With r2SCAN + Boltzmann transport with a constant relaxation time, we obtain for monoclinic Ba3Ge2N2 (space group #11) (relaxed using the r2SCAN functional, b the shortest axis and c the longest) (remark: this method missed its lab check on Hall coefficients for a constant mean free path; without dispersion, so weakly bound layers or chains may lie too far apart; a component's sign depends on the scattering that is assumed; so anisotropic that a polycrystal's value can lie far from the mean; numerically unsure, as it hardly conducts in one direction) a low-field ordinary Hall constant at 295 K, averaged over field directions (positive if hole-like) of -10.9 ×10⁻¹⁰ m³/C. Calculations on cubic Sc4Ir7Ge6 (space group #229) (relaxed using the r2SCAN functional) with PBEsol + Boltzmann transport with a constant relaxation time (remark: the same calculation in r2SCAN missed its lab check on Hall coefficients for a constant mean free path) yield a low-field Hall coefficient R_0 at T = 295 K of -1.63 ×10⁻¹⁰ m³/C. With LAK + Boltzmann transport with a constant relaxation time, we obtain for cubic strontium (Sr) (space group #229) (relaxed using the r2SCAN functional) (remark: the same calculation in r2SCAN missed its lab check on Hall coefficients for a constant mean free path) a low-field Hall coefficient R_0 at T = 295 K of 8.83 ×10⁻¹⁰ m³/C. With RPBE + Boltzmann transport with electron-phonon scattering, we obtain for cubic SrBi3 (space group #221) (remark: the same calculation in r2SCAN missed its lab check on Hall coefficients for a constant mean free path; without dispersion, so weakly bound layers or chains may lie too far apart) a low-field Hall coefficient R_0 at T = 295 K of 2.54 ×10⁻¹⁰ m³/C and a Hall mobility limited by electron-phonon scattering at T = 295 K of 7.1 cm2/V·s. Calculations on tetragonal Hf2In5 (space group #127) (relaxed using the r2SCAN functional) with PBEsol + Boltzmann transport with a constant relaxation time (remark: the same calculation in r2SCAN missed its lab check on Hall coefficients for a constant mean free path; so anisotropic that a polycrystal's value can lie far from the mean) yield an ordinary Hall coefficient for B ∥ a and ω_cτ ≪ 1 at 295 K (R_H < 0 for electrons) of 6.84 ×10⁻¹⁰ m³/C, an initial slope dρ_H/dB of the ordinary Hall resistivity at 295 K for B ∥ c (negative if electron-like) of 3.83 ×10⁻¹⁰ m³/C and a low-field ordinary Hall constant at 295 K, averaged over field directions (positive if hole-like) of 5.84 ×10⁻¹⁰ m³/C. Calculations on tetragonal BaCd11 (space group #141) (relaxed using the r2SCAN functional) with r2SCAN with spin–orbit coupling + Boltzmann transport with a constant mean free path (remark: the same calculation in r2SCAN missed its lab check; the mean Hall coefficient's sign depends on the scattering that is assumed) yield an ordinary Hall coefficient for B ∥ a and ω_cτ ≪ 1 at 295 K (R_H < 0 for electrons) of 2.79 ×10⁻¹⁰ m³/C, an initial slope dρ_H/dB of the ordinary Hall resistivity at 295 K for B ∥ c (negative if electron-like) of -4.58 ×10⁻¹⁰ m³/C and a low-field ordinary Hall constant at 295 K, averaged over field directions (positive if hole-like) of 0.333 ×10⁻¹⁰ m³/C. With LAK + Boltzmann transport with a constant mean free path, we obtain for orthorhombic LaNi2Al3 (space group #63) (r2SCAN-relaxed structure, c < b < a) (remark: the same calculation in r2SCAN missed its lab check; the mean Hall coefficient's sign depends on the scattering that is assumed) an ordinary Hall coefficient for B ∥ a and ω_cτ ≪ 1 at 295 K (R_H < 0 for electrons) of 4.49 ×10⁻¹⁰ m³/C, a low-field ordinary Hall constant at 295 K for a field applied along the b direction (positive if hole-like) of 1.62 ×10⁻¹⁰ m³/C, an initial slope dρ_H/dB of the ordinary Hall resistivity at 295 K for B ∥ c (negative if electron-like) of -7.96 ×10⁻¹⁰ m³/C and a low-field ordinary Hall constant at 295 K, averaged over field directions (positive if hole-like) of -0.618 ×10⁻¹⁰ m³/C. Calculations on SnNbS2 (space group P63/mmc) (r2SCAN structure) with HSE06 + Boltzmann transport with a constant relaxation time (remark: the same calculation in r2SCAN missed its lab check on Hall coefficients for a constant mean free path; the mean Hall coefficient's sign depends on the scattering that is assumed; so anisotropic that a polycrystal's value can lie far from the mean) yield an ordinary Hall coefficient for B ∥ a and ω_cτ ≪ 1 at 295 K (R_H < 0 for electrons) of 1.54 ×10⁻¹⁰ m³/C, an initial slope dρ_H/dB of the ordinary Hall resistivity at 295 K for B ∥ c (negative if electron-like) of 0.255 ×10⁻¹⁰ m³/C and a low-field ordinary Hall constant at 295 K, averaged over field directions (positive if hole-like) of 1.11 ×10⁻¹⁰ m³/C. With HSE06 + Boltzmann transport with a constant relaxation time, we obtain for beta-Sr2GeN2 (structure optimized with r2SCAN, axes chosen so that c > b > a) (remark: the same calculation in r2SCAN missed its lab check on Hall coefficients for a constant mean free path; its Fermi surface is small, so slight doping could change this greatly; this method found a gap on its coarse mesh, which may be false; the mean Hall coefficient's sign depends on the scattering that is assumed; so anisotropic that a polycrystal's value can lie far from the mean) an ordinary Hall coefficient for B ∥ a and ω_cτ ≪ 1 at 295 K (R_H < 0 for electrons) of 790 ×10⁻¹⁰ m³/C, a low-field ordinary Hall constant at 295 K for a field applied along the b direction (positive if hole-like) of 210 ×10⁻¹⁰ m³/C, an initial slope dρ_H/dB of the ordinary Hall resistivity at 295 K for B ∥ c (negative if electron-like) of 567 ×10⁻¹⁰ m³/C and a low-field ordinary Hall constant at 295 K, averaged over field directions (positive if hole-like) of 522 ×10⁻¹⁰ m³/C. With r2SCAN + Boltzmann transport with a constant mean free path, we obtain for KRh2P2 (space group I4/mmm) (r2SCAN structure) (remark: this method missed its lab check; a component's sign depends on the scattering that is assumed; so anisotropic that a polycrystal's value can lie far from the mean) an ordinary Hall coefficient for B ∥ a and ω_cτ ≪ 1 at 295 K (R_H < 0 for electrons) of -4.84 ×10⁻¹⁰ m³/C, an initial slope dρ_H/dB of the ordinary Hall resistivity at 295 K for B ∥ c (negative if electron-like) of -7.28 ×10⁻¹⁰ m³/C and a low-field ordinary Hall constant at 295 K, averaged over field directions (positive if hole-like) of -5.66 ×10⁻¹⁰ m³/C. With r2SCAN + Boltzmann transport with a constant relaxation time, we obtain for AuCu3-type ScIn3 (space group Pm-3m) (r2SCAN structure) (remark: this method missed its lab check on Hall coefficients for a constant mean free path) a low-field Hall coefficient R_0 at T = 295 K of -4.00 ×10⁻¹⁰ m³/C. Calculations on FeSi-type rhenium monosilicide (relaxed using the r2SCAN functional) with HSE06 + Boltzmann transport with a constant mean free path (remark: the same calculation in r2SCAN missed its lab check; the mean Hall coefficient's sign depends on the scattering that is assumed) yield a low-field Hall coefficient R_0 at T = 295 K of 0.273 ×10⁻¹⁰ m³/C.